Computed values

Task: estimate the r²SCAN result for tetragonal SnBe2SiAs4 [#82].
Answer: heat of formation -0.3 eV/atom

Q: What does Boltzmann equation in r2SCAN+rVV10 give for CdI2-type YbI2 [P-3m1] (temperature: 300)?
A: The κ_l,avg (300 K, phonon BTE, r2SCAN) is 1.87 W/(m·K), the minimum over directions of the r2SCAN lattice thermal conductivity (LTC) at 300 K is 0.60 W/(m·K), the maximum-to-minimum directional phonon thermal conductivity ratio at 300 K from the r²SCAN functional is 4.15, the mean fractional phonon linewidth ⟨Γ/ω⟩ at T = 300 K from r²SCAN is 2.1 % and the wave-like tunneling fraction of the lattice thermal conductivity at 300 K from the Boltzmann transport equation with r2SCAN is 1.47 %.

Q: What does r2SCAN with the coupling to phonons give for monoclinic Al2PdSr2 [#15]?
A: The Sommerfeld coefficient γ (r2SCAN, SOC-corrected where applicable) is 8.13 mJ/(mol K²).

Q: What does r2SCAN+U give for monoclinic Sr2CuAs2O8 [#12]?
A: The elastic shear modulus is 20 GPa and the elastic modulus (E) is 54 GPa.

Task: estimate the r2SCAN, static, by perturbation theory result for monoclinic As4S5 [#4].
Answer: maximum static SHG coefficient for parallel polarizations 5.12 pm/V and static powder d_eff 3.44 pm/V

Q: What does r2SCAN, at 300 K with vibrations give for Mn2VO5 [Pnma]?
A: The equilibrium volume at 300 K (r2SCAN + phonons) is 12.17 Å^3/atom.

Task: estimate the r2SCAN+rVV10 result for the (210) face of half-Heusler SnNiTi (no spin).
Answer: surface energy 2.4 J/m^2

Q: What does r²SCAN give for tetragonal OsCuBa2O6 [#139]?
A: The crystallographic density D_x is 7.78 g/cc, the E_compound − E_competing phases is 16 meV atom⁻¹, the atomisation energy per atom is 5.26 eV/atom and the density of states at the Fermi energy is 0.60 per eV per atom.

Task: estimate the r²SCAN result for tetragonal Cd5OS4 [#119].
Answer: lattice thermal conductivity along the most conductive direction at 300 K (BTE, r2SCAN) 6.94 W/(m·K)

Q: What does HSE06+D3 give for WSe2 [R3m]?
A: The computed E_g is 1.3 eV.
Experimentally, WSe2 (phase not stated) has a band gap of 1.2 eV (indirect, bulk, p-type).

Q: What does r2SCAN with the gap of HSE06, with independent particles give for orthorhombic V2CaO5 [#59]?
A: The extinction coefficient κ of the film at a wavelength of 365 nm is 0.07 and the optical constant n of the film at a wavelength of 365 nm is 2.24.

Q: What does r²SCAN give for orthorhombic PdBa [#63]?
A: The imaginary part of the interband dielectric function averaged over 800–2500 nm is 23.4, the average C_abs/V of a small sphere in water (λ = 700–1350 nm) is 7.2 μm² per μm³ and the average C_abs/V of a small sphere in water (λ = 400–700 nm) is 17.9 μm² per μm³.